{"formula": "Ag2 Au1 Pt1", "sg": "R-3m", "case": "(11-20) slab, slab thickness = 8.4 Å", "xc": "PBEsol", "vacuum work function [eV]": 4.64}
{"formula": "ferberite (FeWO4)", "sg": "P2/c", "case": "(001) surface, 9.8 Å film", "xc": "BEEF-vdW", "remark": "doubtful: it includes the strain energy of another functional's geometry", "surface energy per unit area [J/m^2]": 0.85}
{"formula": "Bi2Te3-type In2Te3", "case": "Hg(In) center, 1-in-14 replacement", "xc": "HSE06+D3(BJ)", "density of states within about 0.4 eV of the Fermi energy [states/eV per atom]": 0.226}
{"formula": "Ba1 Mg2", "sg": "P6_3/mmc", "xc": "HSEsol", "density of states within about 0.4 eV of the Fermi energy [states/eV per atom]": 0.687}